1. Sb6SeTe8, neutral Te vacancy (site 2 of 4) in a sheet, 30-atom cell: GGA-PBEsol (remark: doubtful) electron affinity 4.31 eV
2. orthorhombic SrHN (Cmcm), (001) surface plane, 8.1-Å-thick slab: GGA-PBEsol electron affinity 1.44 eV
3. CeO2, (111) film, about 9 Å thick: HSE electron affinity 3.64 eV
4. Hf3Ti2S4Se6, sheet: HSE electron affinity 5.17 eV
5. TiTaO₄, (010) slab, ~11 Å thick, indexed on the ordered crystal's axes, outermost O replaced by Se: HSE (remark: doubtful) electron affinity 4.48 eV
6. monoclinic lithium monoarsenide (LiAs) (P2₁/c), (100) surface plane, 10.2-Å-thick slab: GGA-PBEsol electron affinity 3.03 eV
7. YLuO3 (R-3), (0001) surface, 9.9 Å film: HSE electron affinity 0.90 eV
8. rhombohedral BiSbSeTe₂ (R3m), two-dimensional crystal, 3-layer stack: HSE (remark: doubtful) electron affinity 4.97 eV
9. tetragonal trilithium niobate (Li₃NbO₄) (I4/mmm), (100) surface plane, 10.2-Å-thick slab: HISS+SOC electron affinity 4.15 eV
10. monoclinic ZrBrCl (P2₁/m), two-dimensional crystal, 1 layer thick: r2SCAN+D3(BJ)-ATM electron affinity 3.99 eV
11. ScInS3 (Cmc21), sheet, 1 layer: r2SCAN+rVV10 electron affinity 4.42 eV
12. InAlS₃, two-dimensional crystal: SCAN electron affinity 4.53 eV